DFT results

1. tetragonal Hf2FePdBi2 (I-42d): r2SCAN shifted to the HSE06 gap refractive index at 589 nm (across c) 6.04, refractive index at 589 nm (along c) 5.78
2. BaTiCuAs2 (I-4m2): DFT-r2SCAN bulk modulus 62 GPa
3. tetragonal V2FeCoIr2Al2 (P-4m2): DFT-r2SCAN states at the Fermi level 0.52 per eV per atom
4. trigonal AgMoAsO6 (P-31c): DFT-r2SCAN energy above hull 99 meV/atom, cohesive energy 4.53 eV/atom, density 5.59 g/cm³
5. Ba2Pd6ZnBi (C2/m): DFT-r2SCAN interband ε2 (0.5 eV) 38, interband ε2 (0.75 eV) 29, interband ε2 (1 eV) 29, interband ε2 (1.25 eV) 22, interband ε2 (1.5 eV) 19, interband ε2 (2 eV) 21
6. orthorhombic Co4Pt (Imma): DFT-r2SCAN nearest neighbours (Co–Co) 2.29 Å, nearest neighbours (Co–Pt) 2.54 Å
7. hexagonal MgZrAu2Ga2 (P-6m2): DFT-r2SCAN states at the Fermi level per eV per atom of its element (Zr 4d) 0.71, states at the Fermi level per eV per atom of its element (Au 5d) 0.057, states at the Fermi level per eV per atom of its element (Ga 4s) 0.031, states at the Fermi level per eV per atom of its element (Ga 4p) 0.17
8. monoclinic Mo4Rh2Ir3 (C2/m): DFT-r2SCAN unscreened plasma energy of free electrons 5.01 eV, least unscreened plasma energy over polarisations 4.32 eV, plasmonic quality −ε1/ε2 at 633 nm 0.13, sunlight absorbed by an opaque piece 30 %, daylight through a 10 nm film 10 %, width of hyperbolic range 0.00 eV
9. orthorhombic HfFeCo (Imma): DFT-r2SCAN states at the Fermi level 0.62 per eV per atom
10. orthorhombic Li2AgCrF8 (Cmmm): r2SCAN+U shifted to the HSE06 gap refractive index at 589 nm (along a) 2.03, refractive index at 589 nm (along b) 1.59, refractive index at 589 nm (along c) 1.73
11. tetragonal Zr4GaGe7 (I-4m2): DFT-r2SCAN interband ε2 (0.5 eV) 38, interband ε2 (0.75 eV) 34, interband ε2 (1 eV) 36, interband ε2 (1.25 eV) 34, interband ε2 (1.5 eV) 33, interband ε2 (2 eV) 26
12. Zr6P2N (C2/m): DFT-r2SCAN unscreened plasma energy of free electrons 2.92 eV, least unscreened plasma energy over polarisations 2.09 eV, lowest plasmon 17.97 eV, sunlight absorbed by an opaque piece 46 %, daylight through a 10 nm film 23 %, width of hyperbolic range 0.00 eV
13. trigonal Ba3CuFe2O9 (P-3m1): r2SCAN+U nearest neighbours (Fe–O) 1.92 Å, nearest neighbours (Cu–O) 2.02 Å, nearest neighbours (Ba–O) 2.78 Å
14. monoclinic TlCdPS4 (P21/m): DFT-HSE06 calculated least direct gap 2.23 eV, calculated band gap with spin-orbit coupling 2.14 eV, calculated least direct gap with spin-orbit coupling 2.16 eV
15. hexagonal BaCu(CO3)F2 (P63/m): r2SCAN+U formation energy -2.39 eV/atom
16. cubic Lu2CrH6 (Fm-3m): DFT-r2SCAN mean electron effective mass 0.49 m_e
17. orthorhombic TaVMn (Cmcm): DFT-r2SCAN net magnetic moment 0.00 μB/atom
18. monoclinic NaVF4 (P21/c): r2SCAN+U mean spins with what they induce (V) 2 μB
19. monoclinic K2InP2S7 (C2/m): r2SCAN+rVV10 mean Bader basin volume (K) 21.9 Å³, mean Bader basin volume (In) 15.1 Å³, mean Bader basin volume (P) 10.6 Å³, mean Bader basin volume (S) 31.6 Å³
20. cubic InSnF6 (Fm-3m): DFT-r2SCAN mean Bader charge (In) 2.14 e, mean Bader charge (Sn) 2.45 e, mean Bader charge (F) -0.77 e
21. tetragonal SrMnNiGe2 (I-4m2): DFT-r2SCAN net magnetic moment 0.68 μB/atom
22. monoclinic AcScGeO5 (C2/c): r2SCAN shifted to the HSE06 gap onset of direct absorption at 1 per μm 5.51 eV, calculated onset above band gap 0.17 eV, onset of direct absorption at 10 per μm 6.55 eV, direct absorption at 589 nm 0.00 per μm, efficiency of an ideal solar cell 0.5 μm thick by direct absorption 0.0 %
23. monoclinic Hf2GaSi (P21/m): DFT-r2SCAN field gradient Vzz (Ga) -3.27 ×10²¹ V/m², field gradient's asymmetry (Ga) 0.72, quadrupole coupling size (Ga) 13.5 MHz, highest NQR line (Ga) 7.33 MHz, field gradient Vzz (Si) -1.45 ×10²¹ V/m², field gradient's asymmetry (Si) 0.38
24. Hf5CoZn4 (P4/mmm): DFT-r2SCAN states at Fermi level with spin-orbit coupling 0.61 per eV per atom, cohesive energy with spin-orbit coupling 4.32 eV/atom
25. MgTiSn(PO4)3 (R3c): r2SCAN+U calculated band gap 1.57 eV
26. tetragonal YPtIn6 (P4/mmm): DFT-r2SCAN plasma frequency 4.08 eV, rms Fermi velocity 8.44 ×10⁵ m/s, resistivity times mean free path 26.8 ×10⁻¹⁶ Ω m², lowest plasma frequency 3.42 eV, highest plasma frequency 4.37 eV, resistivity times mean free path along best axis 24.7 ×10⁻¹⁶ Ω m²
27. monoclinic CaLaF5 (C2/c): r2SCAN+SOC valence spin splitting 0.00 meV, valence spin splitting coefficient α 0.00 eV Å, conduction spin splitting 0.00 meV, conduction spin splitting coefficient α 0.00 eV Å
28. orthorhombic Fe3NiRh4 (Pmmm): DFT-r2SCAN electrons per atom (filled shells, Fe 3d) 6.4, band centre from the Fermi level (filled shells, Fe 3d) -3.97 eV, electrons per atom (filled shells, Ni 3d) 8.7, band centre from the Fermi level (filled shells, Ni 3d) -2.09 eV, electrons per atom (filled shells, Rh 4d) 8.4, band centre from the Fermi level (filled shells, Rh 4d) -3.09 eV
29. cubic FeF3 (Pm-3m): r2SCAN+U mean spins with what they induce (Fe) 5 μB
30. Ba2PdAl7 (P-4m2): DFT-r2SCAN field gradient Vzz (Ba) -1.89 ×10²¹ V/m², field gradient's asymmetry (Ba) 0.41, quadrupole coupling size (Ba) 10.8 MHz, highest NQR line (Ba) 5.56 MHz, field gradient Vzz (Pd) 1.50 ×10²¹ V/m², field gradient's asymmetry (Pd) 0.00
31. rhombohedral CsYbS2 (R-3m): r2SCAN+rVV10 resistivity times mean free path along worst axis 995 ×10⁻¹⁶ Ω m²
32. CoSbS (Pbca): DFT-r2SCAN electrons per atom (filled shells, S 3p) 4.5, band centre from the valence band top (filled shells, S 3p) -4.35 eV